Formula & Case & Functional & Remark & Isotropic ⁶⁹Ga hyperfine coupling a [MHz] & Axial ⁶⁹Ga hyperfine coupling b (A∥ = a + 2b) [MHz] \\
\hline
hexagonal GaN & F_N–V_Ga center, charge +2, spin 3/2, about Cs symmetry, nucleus: Ga with 4 N at 1.93 to 1.94 Å, 1.93 Å from the atom with the most spin, mean of 2 alike, the lower in isotropic coupling's size of 2 such & DD-PBE0 on HSE06 geometries & a state with opposed spins is lower; the ground state is unsure; the isotropic part lacks core polarization & -34.2 & -0.42 \\